LaScC (Pmmn), Y substitutional on La (Y<sub>La</sub>), site fraction 1/12
functional: DFT-PBEsol
DOS near E<sub>F</sub> (about ±0.4 eV): 0.948 states/eV per atom

Rh2Ni (P-3m1), (10-10) surface, 9.1 Å film
functional: hybrid DFT (HSE06)
remark: doubtful: the run may have ended in a false, metastable or unconverged electronic or spin state
DOS near E<sub>F</sub> (about ±0.2 eV): 0.538 states/eV per atom
electron spin polarization in an energy window around E<sub>F</sub>: -14.90 %
largest local spin magnetic moment μ<sub>spin</sub>: 1.300 μB